Simulation summary

trigonal HfTe2 (P-3m1), sheet, N = 3 layers by DFT (LDA) → density of states within about 0.2 eV of the Fermi level 0.289 states/eV per atom
Ti2PtAu (P4/mmm), (110) surface, 8.0 Å film by DFT-PBE (remark: doubtful: it includes the strain energy of another functional's geometry) → surface energy 1.55 J/m2
tetragonal NbNiAl2 (I-4m2), (100) face, 5.7 Å slab by DFT-PBE (remark: doubtful: it includes the strain energy of another functional's geometry) → surface energy 1.87 J/m2
tetragonal Zr2CN (P4/mmm), point defect V_Zr× (next to 2 C and 4 N), 32-atom supercell, elemental reference states by DFT-r2SCAN → defect formation energy 4.92 eV
Ba4Bi3 (I-43d), Pb substituting for Bi, 1 in 12 by DFT-r2SCAN → substitution energy 1.17 eV
Co3Au (Pm-3m), (111) surface, 6.3 Å film by DFT-PBE → work function 4.79 eV
CoNiGeSi, (001) film, about 9 Å thick (on the ordered crystal's own axes), with Ir for the outermost Co by DFT-PBE → density of states within about 0.2 eV of the Fermi level 0.344 states/eV per atom
TiGa3, (100) film, film thickness ~8 Å by DFT-PBE → work function 4.34 eV